Simulation summary

V grown pseudomorphically on Pt(100) by r2SCAN+rVV10 (remark: this method missed its lab check on wetting; the program warned about an electronic state) → energy cost per atom of placing the first monolayer in the second layer, with the substrate's top layer above it -1.45 eV